DFT results

With rev-vdW-DF2 on r2SCAN+rVV10 geometries, we obtain for one HF molecule on free-standing graphene with a divacancy (remark: r2SCAN+rVV10 missed its lab check on the few such cases measured; bonds of the sheet break open; one such state, which may not be the lowest) an energy relative to the free gas (dissociated and chemisorbed) of -1.04 eV.

With HSE06-D3(BJ) on r2SCAN+rVV10 geometries, we obtain for a free-standing porous h-BN monolayer (one six-atom ring missing, 6 edge atoms capped with one H each) interacting with a single Cl₂ molecule (remark: r2SCAN+rVV10 missed its lab check on the few such cases measured; bonds of the sheet break open; the molecule pulls one of the sheet's atoms from its place; HCl comes free of the sheet; one such state, which may not be the lowest) an energy relative to the free gas (dissociated) of -2.54 eV.